Computed values

- amorphous In-Ga-Zn-O (In:Ga:Zn = 1:2:1), In atom (bonded to 5 O; 3.96 Å from the defect) at interstitial H (charge +1; as a hydroxyl; nearest metals Ga at 2.5 Å, Ga at 2.5 Å, Zn at 2.9 Å, In at 3.0 Å and In at 4.0 Å): LAK on r²SCAN geometries (remark: such values missed their lab check, which had only other elements; a learned potential made the glass; includes a lasting rearrangement of the glass; the sign means little, as η is near 1) quadrupole coupling C_Q of ¹¹⁵In -147 MHz
- amorphous In-Ga-Zn-O (In:Ga:Zn = 2:1:2), In atom (bonded to 5 O at 2.04 to 2.22 Å), undefected host, quenched structure no. 5: r²SCAN with semicore states (remark: such values missed their lab check, which had only other elements; a learned potential made the glass) quadrupole coupling C_Q of ¹¹⁵In 129 MHz
- amorphous In-Ga-Zn-O (In:Ga:Zn = 4:1:1), In atom (bonded to 5 O; 3.87 Å from the defect) at interstitial H (charge +1; as a hydroxyl; nearest metals Zn at 2.3 Å, Ga at 2.5 Å, In at 2.6 Å, In at 3.4 Å and In at 3.4 Å): r²SCAN (remark: such values missed their lab check, which had only other elements; a learned potential made the glass; includes a lasting rearrangement of the glass) quadrupole coupling C_Q of ¹¹⁵In 189 MHz, field-gradient asymmetry η 0.72
- amorphous In-Ga-Zn-O (In:Ga:Zn = 3:1:1), In atom (bonded to 5 O; 3.89 Å from the defect) at an O vacancy (charge +2; the missing O was bonded to 2 In and 1 Ga; nearest metals Ga at 1.8 Å, In at 2.0 Å, In at 2.5 Å, In at 3.4 Å and Zn at 3.5 Å): HSE06 on r²SCAN geometries (remark: such values missed their lab check, which had only other elements; a learned potential made the glass; includes a lasting rearrangement of the glass) quadrupole coupling C_Q of ¹¹⁵In 207 MHz
- amorphous InGaZnO4 of low density (5.53 g/cm³), In atom (bonded to 6 O; 3.59 Å from the defect) at interstitial H (charge +1; as a hydroxyl; nearest metals Zn at 2.4 Å, Ga at 2.7 Å, Zn at 2.8 Å, Ga at 2.8 Å and Zn at 2.9 Å): LAK on r²SCAN geometries (remark: such values missed their lab check, which had only other elements; a learned potential made the glass) quadrupole coupling C_Q of ¹¹⁵In 178 MHz
- amorphous indium-zinc oxide (1:2 In:Zn), In atom (bonded to 5 O; 2.45 Å from the defect) at an O vacancy holding one H (charge -1; as H on metal; the missing O was bonded to 3 In and 1 Zn; nearest metals In at 2.2 Å, In at 2.2 Å, Zn at 2.3 Å, In at 2.3 Å and In at 3.1 Å): r²SCAN (remark: such values missed their lab check, which had only other elements; a learned potential made the glass; it may ionize in a larger cell; metals trap two of the electrons, and in HSE06 such forms are almost never as stable as charge +1) quadrupole coupling C_Q of ¹¹⁵In 203 MHz, field-gradient asymmetry η 0.59
- non-crystalline In2O3, In atom (bonded to 6 O at 2.10 to 2.33 Å), undefected host, quenched structure no. 5: LAK on r²SCAN geometries (remark: such values missed their lab check, which had only other elements; a learned potential made the glass) quadrupole coupling C_Q of ¹¹⁵In 194 MHz
- amorphous In-Ga-Zn-O (In:Ga:Zn = 3:2:1), In atom (neighbours O at 2.08, 2.12, 2.13, 2.33 and 2.38 Å; H at 1.93 Å; nearest metal In at 3.12 Å; 1.93 Å from the defect) at an O vacancy holding one H (charge +1; as H on metal; the missing O was bonded to 3 In and 1 Ga; nearest metals In at 2.1 Å, In at 2.3 Å, In at 2.3 Å, Ga at 2.4 Å and Ga at 3.7 Å): HSE06 on r²SCAN geometries (remark: such values missed their lab check, which had only other elements; a learned potential made the glass) quadrupole coupling C_Q of ¹¹⁵In 352 MHz, field-gradient asymmetry η 0.37
- amorphous indium-zinc oxide (2:1 In:Zn), In atom (bonded to 5 O and 1 H; to 6 O without the defect; 1.85 Å from the defect) at an O vacancy with one H 4.4 Å away (charge -1; as H on metal; the missing O was bonded to 2 In and 2 Zn; the metals nearest to the vacant site are In at 1.8 Å, In at 2.0 Å, Zn at 2.2 Å, Zn at 3.2 Å and In at 3.5 Å): LAK on r²SCAN geometries (remark: such values missed their lab check, which had only other elements; a learned potential made the glass; the structure isn't a minimum in HSE06; it may ionize in a larger cell; metals trap two of the electrons, and in HSE06 such forms are almost never as stable as charge +1) quadrupole coupling C_Q of ¹¹⁵In 157 MHz
- amorphous indium-gallium oxide (3:1 In:Ga), In atom (bonded to 6 O; 2.10 Å from the defect) at an O vacancy (charge +2; the missing O was bonded to 3 In and 1 Ga; nearest metals In at 2.1 Å, Ga at 2.4 Å, In at 2.5 Å, In at 2.7 Å and Ga at 3.3 Å): LAK on r²SCAN geometries (remark: such values missed their lab check, which had only other elements; a learned potential made the glass) quadrupole coupling C_Q of ¹¹⁵In 75 MHz
- amorphous In-Ga-Zn-O (In:Ga:Zn = 3:1:2), In atom (bonded to 6 O; 3.92 Å from the defect) at an O vacancy holding one H (charge +1; as H on metal; the missing O was bonded to 1 In and 2 Zn; nearest metals Zn at 1.9 Å, Zn at 2.0 Å, In at 2.1 Å, In at 3.3 Å and Ga at 3.4 Å): LAK on r²SCAN geometries (remark: such values missed their lab check, which had only other elements; a learned potential made the glass) quadrupole coupling C_Q of ¹¹⁵In 279 MHz
- amorphous In-Ga-Zn-O (In:Ga:Zn = 10:1:1), In atom (bonded to 5 O; 3.05 Å from the defect) at an O vacancy holding two H (charge 0; as two H on metals; the missing O was bonded to 3 In and 1 Ga; nearest metals Ga at 1.8 Å, In at 2.3 Å, In at 2.4 Å, In at 2.5 Å and In at 3.6 Å): LAK on r²SCAN geometries (remark: such values missed their lab check, which had only other elements; a learned potential made the glass; includes a lasting rearrangement of the glass) quadrupole coupling C_Q of ¹¹⁵In 187 MHz
- amorphous indium-gallium oxide (2:1 In:Ga), In atom (bonded to 6 O at 2.08 to 2.56 Å), undefected host, quenched structure no. 3: r²SCAN with semicore states (remark: such values missed their lab check, which had only other elements; a learned potential made the glass) quadrupole coupling C_Q of ¹¹⁵In -194 MHz
- amorphous In-Ga-Zn-O (In:Ga:Zn = 5:1:6), In atom (bonded to 6 O; 2.55 Å from the defect) at interstitial H (charge +1; as a hydroxyl; nearest metals In at 2.6 Å, In at 2.7 Å, In at 2.7 Å, Zn at 2.9 Å and Ga at 2.9 Å): HSE06 on r²SCAN geometries (remark: such values missed their lab check, which had only other elements; a learned potential made the glass; includes a lasting rearrangement of the glass) quadrupole coupling C_Q of ¹¹⁵In 134 MHz
- amorphous indium-gallium oxide (1:5 In:Ga), In atom (bonded to 5 O at 2.08 to 2.16 Å), undefected host, quenched structure no. 6: LAK on r²SCAN geometries (remark: such values missed their lab check, which had only other elements; a learned potential made the glass) quadrupole coupling C_Q of ¹¹⁵In 290 MHz
- amorphous In-Ga-Zn-O (In:Ga:Zn = 2:3:1), In atom (neighbours O at 2.08, 2.08, 2.12, 2.16 and 2.23 Å; nearest metal Ga at 3.08 Å; 2.07 Å from the defect) at an O vacancy (charge +2; the missing O was bonded to 2 In and 1 Ga; nearest metals In at 2.1 Å, In at 2.4 Å, Ga at 2.8 Å, Ga at 3.1 Å and Zn at 3.3 Å): r²SCAN (remark: such values missed their lab check, which had only other elements; a learned potential made the glass; includes a lasting rearrangement of the glass; the sign means little, as η is near 1) quadrupole coupling C_Q of ¹¹⁵In 201 MHz, field-gradient asymmetry η 0.93
- amorphous indium-zinc oxide (1:1 In:Zn), In atom (bonded to 6 O; 3.67 Å from the defect) at an O vacancy (charge +2; the missing O was bonded to 2 In and 2 Zn; nearest metals Zn at 2.1 Å, In at 2.3 Å, Zn at 2.5 Å, In at 3.0 Å and In at 3.6 Å): r²SCAN (remark: such values missed their lab check, which had only other elements; a learned potential made the glass; includes a lasting rearrangement of the glass) quadrupole coupling C_Q of ¹¹⁵In -76 MHz, field-gradient asymmetry η 0.46
- amorphous indium-zinc oxide (5:1 In:Zn), In atom (bonded to 5 O; 3.74 Å from the defect) at interstitial H (charge -1; as a hydroxyl; nearest metals Zn at 2.5 Å, In at 2.7 Å, In at 2.9 Å, In at 2.9 Å and In at 3.1 Å): LAK on r²SCAN geometries (remark: such values missed their lab check, which had only other elements; a learned potential made the glass; it may ionize in a larger cell; metals trap two of the electrons, and in HSE06 such forms are almost never as stable as charge +1; includes a lasting rearrangement of the glass) quadrupole coupling C_Q of ¹¹⁵In 230 MHz
- amorphous In-Ga-Zn-O (In:Ga:Zn = 5:1:3), In atom (bonded to 6 O at 2.12 to 2.31 Å), undefected host, quenched structure no. 6: r²SCAN with semicore states (remark: such values missed their lab check, which had only other elements; a learned potential made the glass; the sign means little, as η is near 1) quadrupole coupling C_Q of ¹¹⁵In -201 MHz
- amorphous indium-gallium oxide (1:2 In:Ga), In atom (bonded to 5 O; to 6 O without the defect; 2.30 Å from the defect) at an O vacancy (charge +2; the missing O was bonded to 2 In and 1 Ga; nearest metals In at 2.2 Å, In at 2.3 Å, Ga at 2.8 Å, Ga at 3.3 Å and Ga at 3.5 Å): HSE06 on r²SCAN geometries (remark: such values missed their lab check, which had only other elements; a learned potential made the glass; includes a lasting rearrangement of the glass) quadrupole coupling C_Q of ¹¹⁵In 264 MHz
- amorphous indium-zinc oxide (1:3 In:Zn), In atom (bonded to 6 O at 2.07 to 2.37 Å), undefected host, quenched structure no. 6: LAK on r²SCAN geometries (remark: such values missed their lab check, which had only other elements; a learned potential made the glass) quadrupole coupling C_Q of ¹¹⁵In -228 MHz
- amorphous In-Ga-Zn-O (In:Ga:Zn = 1:4:1), In atom (bonded to 5 O; to 6 O without the defect; 2.54 Å from the defect) at an O vacancy holding one H (charge +1; as H on metal; the missing O was bonded to 1 In and 3 Ga; nearest metals Ga at 1.9 Å, Ga at 2.1 Å, Ga at 2.5 Å, In at 2.5 Å and Ga at 3.2 Å): LAK on r²SCAN geometries (remark: such values missed their lab check, which had only other elements; a learned potential made the glass) quadrupole coupling C_Q of ¹¹⁵In 213 MHz
- amorphous indium-gallium oxide (1:1 In:Ga), In atom (bonded to 7 O; 3.31 Å from the defect) at an O vacancy (charge +2; the missing O was bonded to 2 In and 1 Ga; nearest metals In at 1.9 Å, In at 2.3 Å, Ga at 2.6 Å, Ga at 3.1 Å and In at 3.2 Å): LAK on r²SCAN geometries (remark: such values missed their lab check, which had only other elements; a learned potential made the glass) quadrupole coupling C_Q of ¹¹⁵In -99 MHz
- amorphous In-Zn oxide (In:Zn = 1:5), In atom (bonded to 6 O; 3.47 Å from the defect) at an O vacancy (charge +2; the missing O was bonded to 4 Zn; nearest metals Zn at 2.0 Å, Zn at 2.1 Å, Zn at 2.3 Å, Zn at 2.5 Å and Zn at 3.3 Å): LAK on r²SCAN geometries (remark: such values missed their lab check, which had only other elements; a learned potential made the glass; includes a lasting rearrangement of the glass; the sign means little, as η is near 1) quadrupole coupling C_Q of ¹¹⁵In 212 MHz
- amorphous In-Ga-Zn-O (In:Ga:Zn = 4:2:3), In atom (bonded to 5 O; 4.00 Å from the defect) at an O vacancy (charge +2; the missing O was bonded to 1 In, 1 Ga and 1 Zn; nearest metals In at 2.3 Å, Zn at 2.7 Å, Zn at 2.7 Å, Ga at 3.2 Å and Ga at 3.4 Å): r²SCAN (remark: such values missed their lab check, which had only other elements; a learned potential made the glass; includes a lasting rearrangement of the glass) quadrupole coupling C_Q of ¹¹⁵In 196 MHz, field-gradient asymmetry η 0.34